Simulation summary

Rb2AgAsS4 in P-1, (10-1) surface, ending in Ag over Rb2S2, from the bulk band edges by r2SCAN+rVV10 → electron affinity 2.95 eV
K-phase YSiO2N (010) surface in No. 15, terminated by 4 O, with Y, half a plane of Y and 2 Si beneath, from the bulk band edges by HSE06 hybrid DFT → electron affinity 0.25 eV
BeCdGe2As4 in I-4, (001) surface, ending in half a plane of As over BeGe, from the bulk band edges by HSE06 hybrid DFT → electron affinity 4.44 eV
NiV4S8 in C2/m, (001) surface, ending in S over S and 2 V, from the bulk band edges by r2SCAN meta-GGA → electron affinity 5.84 eV